Computed values

Task: estimate the PET-OMat-S (machine-learned potential) result for PPd₈Si₂ (C2/m).
Answer: formation enthalpy -0.57 eV atom⁻¹

Task: estimate the DFT (r2SCAN) result for the (110) surface of Pt5Al (P4/mmm) (7.9 Å film).
Answer: surface energy σ 1.89 J m-2

Q: What does DFT (PBEsol) give for the (101̄0) surface of AuCu₂Y₄Zn (R3̄m) (4.3 Å thick film)?
A: The calculated bandgap is 0.00 eV.

Task: estimate the hybrid DFT (HSE06) result for the (101̄0) surface of GaPt₂Y (P6₃/mmc) (11.3 Å thick film).
Answer: workfunction 3.65 eV

Task: estimate the r²SCAN+rVV10 result for CuNi3O4 (Fmmm).
Answer: average DOS within approximately ±0.4 eV of the Fermi level 0.420 states/eV per atom and energy relative to the composition-weighted average of CuO and NiO in their P42/mmc forms 0.105 meV atom⁻¹

Q: What does DFT (r2SCAN) give for the (100) surface of Al₃As₃Ga₂Sb₂ (I4̄m2) (4.2 Å thick film)?
A: The electron affinity is 3.77 eV.

Task: estimate the PET-OMat-S (machine-learned potential) result for HfN₄NbTa₂ (P3m1).
Answer: elastic modulus C44 152.9 GPa, Hill-averaged Poisson ratio 0.285, polycrystalline longitudinal elastic wave velocity v_l 6.432 km s⁻¹, polycrystalline transverse sound velocity 3.527 km s⁻¹ and elastic-constant Debye temperature T_D 526.6 K

Q: What does hybrid DFT (HSE06) give for the (110) surface of AuNb₅Pd₄ (P4/mmm) (5.9 Å thick film)?
A: The workfunction is 4.21 eV.